compound & symmetry & experimental value & method & effective mass of electrons [mₑ] \\
\hline
Hg2SnSiP4 & I-4 & - & DFT (r2SCAN) & 0.08 \\
La5AgS8 & I-4 & - & DFT (r2SCAN) & 0.94 \\
CuCoCrO4 & P4122 & - & r²SCAN+U & 4.50 \\
tundrite Na2Ce2TiSiO6(CO3)2 & - & - & r²SCAN+U & 8.80 \\
ordered Sn0.5Si0.5F3 & Fm-3m & - & DFT (r2SCAN) & 0.80 \\
RbLiPa2S5 & I4/mcm & - & DFT (r2SCAN) & 8.00 \\
Sr2ScTaO6 & C2/m & - & DFT (r2SCAN) & 0.71 \\
TbBe3P3 & R-3 & - & DFT (r2SCAN) & 0.43 \\
Cs2Y2ZrSe6 & C2/m & - & r²SCAN+rVV10 & 0.73 \\
CdO & I4/mcm & CdO (Fm-3m): electron mass 0.2 m_e (300 K) & DFT (r2SCAN) & 0.19 \\
C18H14BrN3O2S & P-1 & - & r²SCAN+rVV10 & 7.00 \\
C18H10Cl2 & P-1 & - & r²SCAN+rVV10 & 9.20 \\
Cs2MnVBr6 & Fm-3m & - & r²SCAN+U+rVV10 & 0.69 \\
Na4Mg3H10 & I4/mmm & - & DFT (r2SCAN) & 0.59 \\
Cs2HgI2F2 & I4/mmm & - & r²SCAN+rVV10 & 0.46 \\
Li2ScGaCl6 & R3 & - & DFT (r2SCAN) & 6.60 \\
LuZn3N3 & P63/mmc & - & DFT (r2SCAN) & 0.15 \\
Na2MnSnSe4 & I-4 & - & r²SCAN+rVV10 & 0.53 \\
Rb2Zr(PO4)2 & P-3 & - & DFT (r2SCAN) & 3.20 \\
TmYO2(CN2) & P3m1 & - & DFT (r2SCAN) & 0.75 \\
Rb4BiNp3Te8 & R-3m & - & r²SCAN+rVV10 & 0.67 \\
Fr2Li2SiO4 & P-1 & - & DFT (r2SCAN) & 0.40 \\
LiCaYS3 & C2/m & - & DFT (r2SCAN) & 0.44 \\
NaCeTi2O6 & Pmn21 & - & r²SCAN+U & 1.10 \\